Simulation summary

ZrTiO4 (100) surface (P-42_1m), 4.7 Å thick layer by DFT (LDA) (remark: doubtful: it includes the strain energy of another functional's geometry) => surface formation energy 1.14 J/m^2
HfSnS3Se (Pm) by rev-vdW-DF2 => average DOS within approximately ±0.4 eV of the Fermi level 0.207 states/eV per atom
Ga2O3 (R3m), V_O^0 defect (site 2 of 3), supercell of 35 atoms, under gallium-rich conditions by DFT-HSE06 (remark: doubtful: it includes the strain energy of another functional's geometry) => E_form 0.65 eV
Zr5MnSb2 (101) surface (I4/mcm), 12.2 Å thick layer by MS-PBEl (remark: doubtful: it includes the strain energy of another functional's geometry) => surface formation energy 1.60 J/m^2
NbMo2Pt (P42/mmc) by AM05 => average DOS within approximately ±0.4 eV of the Fermi level 1.128 states/eV per atom
L10 NbIr, Zr_Ir defect, site fraction 1/16 by PET-OMAD-S (machine-learned potential) => ΔE_sub 1.55 eV
CuIn (I4/m), neutral In interstitial, 24-atom cell by r2SCAN+SOC => average DOS within approximately ±0.4 eV of the Fermi level 0.344 states/eV per atom
YSc4In3N8 (C2/m), O substituting for N (next to 2 In, 2 Sc and 2 Y), 1 in 16 by r2SCAN+D3(BJ) => ΔE_sub -2.44 eV
PtS2, sheet by DFT-HSE06 => electron affinity χ 4.24 eV
Ag2AlF5, film with its surfaces parallel to the (010) planes, ~14 Å thick, indexed on the ordered crystal's axes, outermost F replaced by Br by HSEsol => electron affinity χ 5.60 eV
HfGeO4 (I4_1/a), Mn_Ge defect, site fraction 1/4 by DFT-PBEsol => ΔE_sub 1.10 eV
LaRhGa, film with its surfaces parallel to the (10-10) planes, ~12 Å thick, indexed on the ordered crystal's axes, outermost La replaced by Nd by DFT-PBEsol => WF 2.75 eV